Task: estimate the HISS + transition-state theory with a kT/h prefactor result for a Si dangling bond (backed by three Si, a centre of the Pb family) near the interface of Si₂N₂O on (001)-oriented Si (0.8 Å into the Si from interface 1, total charge 0, reaction: Si-H + H2O → Si-OH + H2) (remark: one path at one site in one model; the bonds that change differ from those named; not checked against measurements).
Answer: log10 kf (kf in s⁻¹, ZPE-corrected) at 125 °C -15.1, log10 kf (kf in s⁻¹, ZPE-corrected) at 400 °C -3.4, log10 kr (s⁻¹, ZPE-corrected, T = 125 °C) -18.5 and log10 kr (s⁻¹, ZPE-corrected, T = 400 °C) -5.4

Task: estimate the harmonic transition-state theory on optB88-vdW//rev-vdW-DF2 result for the Br-transfer step from adsorbed MoO₂Br₂ to the Mo(111) surface, MoO₂Br₂* → MoO₂Br* + Br* (remark: the same calculation in rev-vdW-DF2 missed its lab check on barriers; the barrier may be too low, as DFT didn't follow the whole path; it probably has a faster way to split).
Answer: log₁₀ of the forward rate constant kf (s⁻¹) at 200 °C 11.8, log₁₀ of the forward rate constant kf (s⁻¹) at 300 °C 11.9, log₁₀ of the forward rate constant kf (s⁻¹) at 400 °C 12.0, log10(k_rev/s⁻¹) at 300 °C, per site at unit coverages 6.0 and log10 of the reactive sticking coefficient at 300 °C 0.0

Q: What does PBEsol ΔSCF on r²SCAN geometries give for V_Ti in anatase (TiO₂) (charge -4, atom: O with 2 Ti at 1.81 to 1.83 Å, 2.0 Å from the defect) (remark: such values missed their lab check)?
A: The O 1s core-electron binding energy shift (ΔCEBE) relative to the pristine lattice is -0.66 eV.

Task: estimate the HSE06 ΔSCF on r²SCAN+rVV10 geometries result for a Cl atom (in BCl2; bonded to B; one of 2 alike) of reacted BCl3 (split into BCl2F (with F from the slab, with no bond to the surface) and Cl (on Si)) on Si(100)-(2×1) with two F atoms per dimer, one at each end (coverage = 0.85/nm2) (remark: not checked against measurements; other products may be lower).
Answer: Cl 2p3/2 binding energy shift relative to Cl bonded to B in gas-phase BCl₃ -0.77 eV

Task: estimate the r²SCAN with HSE06 band edges result for Ru_Ge in quartz-type GeO₂ (under the most favourable growth conditions for the dopant, Δμ_Ru = 0 eV and Δμ_Ge = -1.69 eV relative to the elemental phases) (remark: not checked against measurements).
Answer: energy of formation for net charge +2 with the electron chemical potential at the VBM -1.82 eV, energy of formation for net charge +1 with the electron chemical potential at the VBM -0.14 eV, energy of formation for net charge 0 with the electron chemical potential at the VBM 2.83 eV, energy of formation for net charge -1 with the electron chemical potential at the VBM 7.63 eV, energy of formation for net charge -2 with the electron chemical potential at the VBM 12.65 eV and E_form (EF at midgap) 2.60 eV

Task: estimate the r²SCAN+rVV10 result for perovskite SrTiO3 with 4 Ca for Sr in 8 formula units (one quasi-random cell, stress-free) (remark: not checked against measurements; the perovskite cell's tilts and polarity may come from its cation order).
Answer: total energy minus the combined energy of 0.5 SrTiO₃ and 0.5 CaTiO₃, each in the perovskite structure 61.6 meV per formula unit

Q: What does RPBE//r²SCAN+rVV10 give for 1-octanethiol adsorbed on clean Ru(0001) surface (1.57 nm² surface unit cell) (remark: not checked against measurements; crowded by its periodic images)?
A: The molecular ΔE_ads (negative for binding) is 0.02 eV.

Q: What does ωB97M-V//PBE0-D3(BJ) give for the gas-phase reaction [Al(tBu)3]2 → 2 Al(tBu)3 (remark: the dimer is a loose pair)?
A: The reaction enthalpy for dissociation at 298 K is 48.4 kJ/mol, the ΔG (298 K, 1 bar) is -10 kJ/mol, the ΔG (500 K, 1 bar) is -53 kJ/mol and the ΔG (700 K, 1 bar) is -95 kJ/mol.

Task: estimate the HISS + one-dimensional multiphonon theory with HSE06 coupling result for V_Si in Si₂N₂O (No. 36) (spin state with total moment 0 μB for defect charge 0 and 1 μB for defect charge -1, metastable form of the defect at charge -1) (remark: one charge is never the lowest (negative U); such values missed their lab check badly, and real capture can be far faster).
Answer: electron capture cross section by direct multiphonon emission at 300 K for the defect in charge state 0 8.2e-24 cm²

Q: What does LAK ΔSCF on r²SCAN geometries give for a Ga atom (neighbours O at 1.93, 1.94, 2.00 and 2.05 Å; H at 1.65 Å; nearest metal Ga at 2.96 Å; 1.65 Å from the defect) at an O vacancy holding one H (charge +1; as H on metal; the missing O was bonded to 3 Ga; nearest metals Ga at 1.7 Å, Ga at 1.8 Å, Ga at 2.4 Å, Ga at 3.0 Å and Ga at 3.1 Å) in Ga₂O₃ (amorphous) (remark: not checked against measurements; a learned potential made the glass; includes a lasting rearrangement of the glass; without the cell's charged background, about 0.2 eV higher per unit of positive charge)?
A: The Ga 2p binding energy relative to the average for gallium in the defect-free film is 0.28 eV.

Task: estimate the HSE06 on r²SCAN geometries result for hexagonal ZnO (P63mc) with Lu substituting for 2.78% of the Zn atoms (1.2×10²¹ cm⁻³) (periodic neutral impurities, r2SCAN lattice of the undoped host, spin-orbit coupling neglected) (remark: not checked against measurements).
Answer: εF − εc for rigid undoped-host bands at matched electron concentration 1.175 eV and rigid-band density of states at the Fermi level of the undoped host at the same electron concentration 1.9e+21 per eV per cm³

Task: estimate the PBE0-D3(BJ)/SMD//B3LYP-D4 with no outer waters result for the aqueous conversion of [MoO2(H2PO4)(OH)(H2O)2] (distorted octahedral, singlet, ligand bound by 1 phosphoryl O, protonated at phosphoryl O ×2) to [MoO2(H2PO4)(OH)(H2O)] (octahedral, singlet, ligand bound by 2 phosphoryl O, protonated at phosphoryl O ×2) (balanced by liquid water; ligand, in any protonation state: phosphate) (remark: not checked against measurements).
Answer: standard Gibbs energy change (ΔG°, 25 °C) 3.1 kJ/mol